Se on Si's site near the interface of pseudomorphic Si0.75Ge0.25 on Si(001), 2.1 Å into the Si0.75Ge0.25 from interface 1, at a site bonded to 4 Si by r2SCAN meta-GGA (remark: one site in one model; shallow levels aren't counted) => stable charge state q at E$_{F}$ = E$_{V}$ (Si$_{0.75}$Ge$_{0.25}$) 2 e, q(E$_{F}$ = E$_{CBM}$), Si$_{0.75}$Ge$_{0.25}$ 0.00 e
interstitial H near the interface of SiO2 on Si0.75Ge0.25(110) strained to Si, 0.2 Å into the Si0.75Ge0.25 from interface 1, bonded to 1 Si at charge +1, bonded to 1 Si at charge -1 by TASK (remark: one site in one model; shallow levels aren't counted; its rebonding leaves an atom further out short of a bond; its depth differs with its charge) => stable charge state q at E$_{F}$ = E$_{V}$ (Si$_{0.75}$Ge$_{0.25}$) 1 e, q(E$_{F}$ = E$_{CBM}$), Si$_{0.75}$Ge$_{0.25}$ -1 e